First-principles data

r2SCAN with HSE06 band edges gives a cobalt-for-zinc substitution in sphalerite (zinc sulfide) (remark: less sure for a partly filled d or f shell; the host's gap may be too narrow; this method missed its lab check) an acceptor level (1-/0) above Ev of 2.74 eV and an acceptor level (1-/0) below Ec of 0.63 eV.